{"compound": "O-covered Mo(110) (0.50 ML, threefold sites, 2×1)", "system": "surface Mo atom (bonded to O and 10 Mo, and to Cl of the adsorbate; 1.1 Å below the adsorbate-free surface's top heavy atom) beside reacted AlMe2Cl (split into CH3AlCl (on Mo and O) and CH3 (on Mo)), coverage 0.89 per nm²", "method": "r²SCAN+rVV10", "remark": "other products may be lower", "d(Mo–O) [angstrom]": 2.30, "shortest Mo–Mo bond length [angstrom]": 2.56, "largest bonded Mo–Mo distance [angstrom]": 3.23, "Mo(surface)-Cl(adsorbate) bond distance [angstrom]": 2.78}